DFT-PBEsol run on S4Se3Zn7 (R3), neutral selenium on the sulfur site (site 1 of 2), vs. pure elements, 28 atoms/cell finished: E_form = 0.35 eV
r2SCAN+rVV10 run on AgNiSO4F (P-1), neutral O vacancy (site 2 of 4), 32-atom cell, from the pure elements finished: E_form = 2.86 eV
BEEF-vdW run on As4B2GaIn(010) surface (P1), 9.2 Å slab finished: CBM depth below vacuum = 4.65 eV
HSEsol run on ordered ScAs0.5Sb0.5(11-20) surface (R-3m), 3.9 Å slab finished: calculated E_gap = 1.21 eV